DFT results

| crystal | space group | system | functional | remark | result |
|---|---|---|---|---|---|
| oxygen vacancy, low-density amorphous InGaZnO4, 5.24 g/cc | - | 168-atom sample no. 1, Fermi level at the conduction band minimum, against ½O2 | HSE06 (relaxed in HSE06) | a learned potential made the glass; not checked against measurements; corrected for the glass's own relaxation | E_f + E_m (lowest formation energy, long-range migration barrier), q = +2 4.20 eV |
| trinickel silicide (Ni3Si) | Pm-3m | 0.2 at.% excess Ni | RPBE + dilute-defect thermodynamics | the same calculation in r2SCAN missed its lab check on diffusion in compounds; uses lower magnetic states in which it wasn't relaxed | apparent activation energy for interstitial-mediated diffusion at 300 °C, Si interstitial, formation plus migration 4.63 eV |
| interstitial H in amorphous In-Ga-Zn oxide (In:Ga:Zn = 1:4:1) | - | 174-atom sample no. 1 | r2SCAN + transition-state theory | a learned potential made the glass; the activation energy is too high, to judge by measurements | log10 of the effective defect diffusivity in cm²/s at 100 °C, Fermi level at the conduction band minimum, including trapping at charge -1 -18.2; log10 of the effective defect diffusivity in cm²/s at 200 °C, Fermi level at the conduction band minimum, including trapping at charge -1 -14.8; log10 of the effective defect diffusivity in cm²/s at 300 °C, Fermi level at the conduction band minimum, including trapping at charge -1 -12.6; log10 of the effective defect diffusivity in cm²/s at 400 °C, Fermi level at the conduction band minimum, including trapping at charge -1 -11.1 |
| bare AlN(10-10) surface | - | C atom (bonded to 3 H and N; C-N 1.50 Å; one of 4 alike) of intact adsorbed SiH(NMe2)3, coverage 1.08 per nm² | PBEsol ΔSCF on r2SCAN+rVV10 geometries | its lab check passed, but had no case like this; at best metastable, as a reacted form is lower | C 1s core-level binding energy (CLBE, from the surface's pre-adsorption vacuum level, aligned to one measured peak) 291.29 eV |
| gas-phase dissociative electron attachment e⁻ + Sr(allyl)2 → Sr(allyl) + allyl⁻ | - | - | CCSD(T)//ωB97X-D3(BJ) | not checked against measurements | 0 K thermochemical limit for the reaction 1.93 eV |
| amorphous Ga2O3 | - | Ga atom (bonded to 5 O; to 4 O without the defect; 3.88 Å from the defect) at an O vacancy (charge +2; the missing O was bonded to 3 Ga; nearest metals Ga at 2.1 Å, Ga at 2.4 Å, Ga at 3.0 Å, Ga at 3.2 Å and Ga at 3.5 Å) | DFT-r2SCAN | such values missed their lab check; a learned potential made the glass; the structure isn't a minimum in HSE06; includes a lasting rearrangement of the glass | C_Q(⁷¹Ga) 16.8 MHz; asymmetry parameter of the nuclear quadrupole interaction 0.26 |
| Si(001)-2×1 with all other surface sites capped by H | - | band of the symmetric Si-H stretch of SiH3 bonded to Ge (2 modes per cell) at the reacting site after the step Si2H6(g) → SiH3* + SiH3* (at neighbouring atoms of two dimers in one row (bare Ge and bare Ge)), 2.4 nm² cell | r2SCAN+rVV10 | the product may have lower forms | bond length averaged over the stretching bonds 1.485 angstrom; longitudinal Cartesian force constant between the bonded atoms 16.7 eV/Å² |
| bare Mo(110) | - | (diisopropylamino)silane adsorbed on a full inhibitor layer of (dimethylamino)trimethylsilane (bound by SiMe3(NMe2) → SiC5H14N* + ½ H2; 2.0 per nm²), less one molecule per cell,, 1.54 nm² cell, gas at 10 Pa | transition-state theory on optB88-vdW//r2SCAN+rVV10 | not checked against measurements; with estimated vibrations | log₁₀ of the equilibrium fractional surface coverage of the undissociated molecule at 250 °C, reactions excluded 0.0 |